* zinc-blende indium arsenide, point defect Si_In, q = +1: DFT (PBEsol) distance from Si to As (the 4 nearest As) 2.43 Å
* splitting of SiCl₂N(CH₃)₂* into N(CH₃)₂* and SiCl₂* on the silicon-terminated (021) face of ZrSi₂ (c the shortest axis, b the longest): RPBE//rev-vdW-DF2 activation barrier from the adsorbed reactant 0.71 eV
* the gas-phase dissociative ionization e⁻ + SnH2Cl2 → SnHCl2 + H⁺ + 2 e⁻: B2GP-PLYP-D3(BJ)//ωB97X-D3(BJ) (remark: not checked against measurements) thermochemical threshold energy at 0 K 16.52 eV
* clean (2×1)-reconstructed Si₀.₂₅Ge₀.₇₅(001), reaction AsH3(g) → AsH2* + H* (dissociative adsorption) at the two atoms of one dimer (bare Si and bare Si), 2.51 nm² supercell: r²SCAN+rVV10 (remark: one random arrangement of the alloy) length of the new As-Si bond in the product 2.38 Å, length of the new H-Si bond in the product 1.49 Å
* gas-phase reaction Ti(SiH3)Cl3 → TiCl3 + SiH3: a collision-limit estimate on CCSD(T)//PBE0-D3(BJ) (remark: not checked against measurements) log10 of an upper bound on the high-pressure rate constant in s⁻¹ (200 °C) -1.0, log10 of an upper bound on the high-pressure rate constant in s⁻¹ (300 °C) 2.3, log10 of an upper bound on the high-pressure rate constant in s⁻¹ (400 °C) 4.6
* the gas-phase reaction IrCl(PF3)2 + H2 → IrH(PF3)2 + HCl: ωB97M(2)//PBE0-D3(BJ) (remark: not checked against measurements; the saddle lies below the separated products; oxidative addition wasn't searched) activation enthalpy at 298 K (one step, from separated reactants) 32.5 kJ/mol
* amorphous In-Ga-Zn oxide (In:Ga:Zn = 3:1:1), O atom (bonded to 3 In; 2.97 Å from the defect) at an O vacancy holding two H (charge 0; as two H on metals; the missing O was bonded to 3 In and 1 Ga; nearest metals Ga at 1.8 Å, In at 2.3 Å, In at 2.7 Å, In at 2.7 Å and In at 3.4 Å): HSE06 on r²SCAN geometries (remark: such values missed their lab check; a learned potential made the glass) quadrupole coupling C_Q of ¹⁷O 5.06 MHz
* H-covered Ge(001)-2×1, with its top layer of Si, loss peak (mostly the Si-H stretch of SiH2 bonded to two Ge; the lower in wavenumber of 2 such) in the infrared difference spectrum (after less before, reacting groups only, field normal to the surface, 20 cm-1 line width) of the step H* + H* → H2(g) (with both atoms from the first of two neighbouring top atoms that aren't dimerised (SiH-H and SiH-H); each site atom also has an outer H), 2.6 nm² surface cell: r²SCAN+rVV10 (remark: not checked against measurements; this method's intensities are noisy on Si and Ge, and weak ones by twofold or more; the product may have lower forms) infrared intensity lost (per cell, as that of one line of the same height) 6.8 km/mol
* YCl₂(H₂O)–OY(OH)₂(H₂O) + H₃O⁺(aq) (Y–O acid hydrolysis, Y₂O₃ cluster model), hydrolysis reaction, 3 additional explicit waters, etchant concentration 1 mol/L: PBE0-D3(BJ)/SMD//B3LYP-D4 (remark: this method missed its lab check; the change with temperature is unreliable; the metal has fewer neighbors than in many solids, so may react far more easily than its film; the metal may hold too few waters; ωB97M-V's barriers on metals are below measured ones; forms with a further bridge, which can be much lower, were left out) log10 of the Eyring rate per bond in s⁻¹ (80 °C, 1 mol/L of etchant) 5.2, log10 of the Eyring rate per bond in s⁻¹ (160 °C, 1 mol/L of etchant) 6.4
* slab model of the orthorhombic Pca21 Hf₀.₅Zr₀.₅O₂ (011) surface (free-standing, 8 cation layers), polar axis c, Hf and Zr in alternate planes, with 1 × (O replaced by N on the positive face and H⁺ added on the negative face) per 37 Å² cell: r²SCAN on r²SCAN+rVV10 geometries (remark: not checked against measurements; sensitive to the arrangement of H) vacuum level at the polarization's positive face minus that at its negative face 0.26 eV
* ZrO₂(-111) (monoclinic, fluorinated surface, 18.0 F/nm²), reaction Zr(THF)* + 4 F* → Zr vacancy + ZrF4(THF)(g) at a top Zr atom (originally bonded to already come out onto the surface, 6.4 Å from its site, and has 6 F), rebuilt surface geometry, in-plane cell area 1.33 nm²: HSE06-D3(BJ)//r²SCAN+rVV10 (remark: not checked against measurements; includes a rearrangement of the surface; the surface has many rebuilt forms, and lower ones may exist; the surface is metastable, as it has a lower form) desorption energy of the etch product 3.11 eV
* silanol-terminated SiO₂(101) in the α-cristobalite structure, α_OH = 4.9 OH/nm² (single silanols only), reaction O-Zr(NMe2)3* + NH3 → O-Zr(NH2)(NMe2)2* + HNMe2 (co-reactant's ligand exchange; following O-H* + Zr(NMe2)4 → O-Zr(NMe2)3* + HNMe2; the grafted Zr is bonded to one O and one OH of the surface), 1.63 nm² supercell: ωB97M-V//r²SCAN+rVV10 (remark: not checked against measurements) adsorption energy before reaction (negative if bound) -0.76 eV, reaction energy (from the separated reactants to the separated products, at the best site found) -0.03 eV